compound, method, electron barrier from the first layer into the second [eV], hole barrier from the first layer into the second [eV], calculated first layer's gap [eV], calculated second layer's gap [eV]
junction between In0.1875Al0.0625Ga0.75As and GaAs1−xSbx (x = 0.25) (substrate: GaAs(001)), HSE06+SOC, 0.155, -0.335, 1.12, 0.941